compound; system; method; remark; result
the transition state in the aqueous cleavage of the Al-O bond of [C2H8AlO8]⁺ (SMILES O=C1[O][Al+:1](<-[OH2])(<-[OH2])(<-[OH2])(<-[OH2:2])[O]C1=O, between its mapped atoms) by water; "3 further explicit waters, in pure water, water exchange; at this point: Al-O breaks"; B3LYP-D4/C-PCM; -; "Al-O bond distance (bond to the leaving group) 3.113 angstrom; absolute value of the imaginary frequency 94 1/cm"
second transition state of Al-O bond rupture in the wet etching of Al2O3 by aqueous H2PO4⁻ (cluster model Al(OH)2(H2O)-OAl(OH)2(H2O)); "3 further explicit waters, etchant at 1 mol/L, a path on which the metal first binds the new group; at this point: Al-O breaks"; B3LYP-D4/C-PCM; -; "Al-O bond distance (bond to the leaving group) 2.618 angstrom; absolute value of the imaginary frequency 114 1/cm"
product complex of the vapor-phase ligand redistribution Ta(CH3O)5 + AlH3 → TaH(CH3O)4 + AlH2(CH3O); calculated as a singlet; ωB97X-D3(BJ); -; "Al–O separation for the bond created by the reaction 1.83 angstrom; Mayer bond order for the aluminum–oxygen bond established in the course of the reaction 0.67"
second transition state in the aqueous cleavage of the Al-O bond of Al(OH)2(H2O)-OSi(OH)3 (a cluster model of a silicate of Al) by H2PO4⁻; "3 further explicit waters, etchant at 1 mol/L, a path on which the metal first binds the new group; at this point: H transfer"; B3LYP-D4/C-PCM; -; "Al-O bond distance (bond to the leaving group) 1.918 angstrom; absolute value of the imaginary frequency 544 1/cm"
first transition state in the aqueous cleavage of the Al-O bond of [Al(OH)3-OSi(OH)3]⁻ (a cluster model of a silicate of Al) by F⁻; "3 further explicit waters, etchant at 1 mol/L, a path on which the metal first binds the new group; at this point: Al-F forms"; B3LYP-D4/C-PCM; continuum solvation is poor at so high a charge; "Al-O bond distance (bond to the leaving group) 1.776 angstrom; absolute value of the imaginary frequency 132 1/cm; bond-forming Al–F distance 2.386 angstrom; angle θ between the incipient bond and the bond to the leaving group (LG) 85 °"
third transition state in the aqueous cleavage of the Al-O bond of Al(OH)2(H2O)-OAl(OH)2(H2O) (a cluster model of Al2O3) by oxalic acid; "3 further explicit waters, etchant at 1 mol/L, a path on which the metal first binds the new group; at this point: Al-O breaks"; B3LYP-D4/C-PCM; -; "Al-O bond distance (bond to the leaving group) 2.745 angstrom; absolute value of the imaginary frequency 142 1/cm"
intermediate of the gas-phase ligand exchange Cu(acac)2 + AlH(CH3)2 → CuH(acac) + Al(acac)(CH3)2; "doublet, with both the old and the new bonds; acac: acetylacetonate"; ωB97X-D3(BJ); -; "Al–O separation for the bond created by the reaction 1.84 angstrom; Mayer bond order for the aluminum–oxygen bond established in the course of the reaction 0.65"
gas-phase reaction Al(CH3CH(CH3)O)(CH3)2 + B(OH)(OSiH3)2 → Al(OB(OSiH3)2)(CH3CH(CH3)O)(CH3) + CH4; "second reactant: a molecular model of boron's hydroxyl; surface modeled: silica"; ωB97X-D3(BJ); the new group bends back onto the metal, which a surface may not allow; "new Al–O bond length in the first product 1.81 angstrom; MBO of the newly formed Al–O bond in product 1 0.84; first product's Hirshfeld charge on aluminum 0.58 e"